First-principles data

1. MgO (space group Fm-3m), tensile axis ∥ [100], all other σij = 0: r2SCAN (remark: past the first instability in r2SCAN) d(Mg–O) of the most stretched bond at tensile strain ε = 10% 2.307 angstrom
2. bixbyite In2O3, Ga_In-F_i, charge 0, spin 1/2, on the In site with 6 O at a mean 2.18 Å, about C1 symmetry, nucleus: In with 1 F at 2.14 Å and 6 O at 2.15 to 2.27 Å, 2.24 Å from the atom with the most spin: PBEsol on HSE06 geometries indium-115 quadrupole coupling constant eQV_zz/h -96.5 MHz, net unpaired spin inside the atomic Voronoi polyhedron -0.003 electrons
3. amorphous Ti36Si54C10, melt-quenched: PBEsol (remark: some light atoms bonded to each other; a learned potential made the glass) typical C–C nearest-neighbor distance 2.94 angstrom, typical C→Ti NN distance 2.08 angstrom, typical C→Si NN distance 1.91 angstrom, typical Ti–Ti nearest-neighbor distance 2.91 angstrom, typical Ti→Si NN distance 2.53 angstrom, typical Si–Si nearest-neighbor distance 2.43 angstrom
4. amorphous InGaZnO_x (In/Ga/Zn molar ratio 3/1/1), Ga atom (bonded to 4 O at 1.85 to 1.91 Å), no defects, quench #8: r²SCAN with semicore states (remark: such values missed their lab check; a learned potential made the glass; the sign means little, as η is near 1) ⁷¹Ga quadrupole coupling constant (C_Q) -16.0 MHz
5. overlayer of Al2O3 on (001)-oriented In0.5Ga0.5As terminated by arsenic atoms, added S atom (bonded to 1 As at 2.39 Å, 1 Ga at 2.52 Å and 1 In at 2.54 Å; 1.3 Å into the In0.5Ga0.5As from the interface) at an As dangling bond (backed by one As, one Ga and one In) with S in place of the As (charge 0; 1.3 Å into the In0.5Ga0.5As from the interface) in a stack: HSE06 (remark: one small model of the interface; the alloy is an ordered stand-in) ground-state intrinsic atomic orbital (IAO) charge on the sulfur atom -0.27 e
6. wurtzite GaN (space group P63mc), Be on Ga's site next to Mn on Ga's site, in its lowest form at each charge: HSE06 (remark: not checked against measurements) relaxation volume ΔV_rel of the +1 charge state, Fermi energy at the valence band edge -7.1 Å3, Ω_rel for q = +1 with EF at the conduction-band minimum -1.0 Å3, dE_f/dε_∥ ((001) biaxial strain, tension positive, charge state +1, EF = E_VBM) 177 meV/%, lowest slope of formation energy vs. tensile strain among defect orientations, uniaxial stress along [100], charge +1, Fermi level at the valence band maximum 53 meV/%, strain coefficient of the formation energy (tension positive) for uniaxial loading along [100] with free lateral relaxation, most positive over orientations, charge +1, Fermi level at EV 63 meV/%
7. ordered Hf0.5Zr0.5O2 (space group Pc), Al_Zr-La_Zr, polar orthorhombic phase, Hf and Zr in alternate (001) planes, charge -1, spin 1/2, about C1 symmetry, nucleus: La with 8 O at 2.31 to 2.90 Å, part of the defect, 4.48 Å from the atom with the most spin: HSE06 (remark: this charge is never the stable one; the isotropic part lacks core polarization) isotropic part of the ¹³⁹La hyperfine tensor 72.0 MHz, b(¹³⁹La) (A∥ = a_iso + 2b) 23.6 MHz
8. Pt atom dissolved interstitially in amorphous MoN, relaxation started from the biggest holes in the network, averaged over sites: r2SCAN (remark: a learned potential made the glass) Bader partial charge of platinum at the transition state of the lowest-activation-energy hop -0.36 e, volume assigned to platinum by Bader partitioning at the transition state of the lowest-activation-energy hop 19.5 Å3, atomic magnetic moment of Pt at the saddle of the minimum-barrier hop 0 Bohr magnetons, nearest-neighbor distance of Pt at the saddle point of the lowest-barrier hop 2.16 angstrom